Computed values

Pt$_4$Cu$_3$Ga (space group Pmmm) was studied in DFT (r2SCAN), where its magnetization M equals 0.00 μ_B/atom. PaZrTc2 (space group Fm-3m) was studied in DFT (r2SCAN), where its magnetization M equals 0.00 μ_B/atom. Within DFT (r2SCAN), tin(IV) carbonate (Sn(CO$_3$)$_2$) (space group Pa-3) is found to have a magnetization M of 0.00 μ_B/atom. Pd$_4$AuIn$_3$ (space group P4/mmm) was studied in r2SCAN+rVV10, where its magnetization M equals 0.00 μ_B/atom. RbLiZnTe$_2$ (space group I-4m2) was studied in r2SCAN+rVV10, where its magnetization M equals 0.00 μ_B/atom. Ti6Rh7Ga16 (space group Fm-3m) was studied in DFT (r2SCAN), where its magnetization M equals 0.00 μ_B/atom. Within HSE06+D3, CaBi$_2$Se$_4$ (space group R-3m) is found to have a magnetization M of 0.00 μ_B/atom. Within DFT (r2SCAN), Y$_2$Ni$_2$Hg (space group Immm) is found to have a magnetization M of 0.00 μ_B/atom.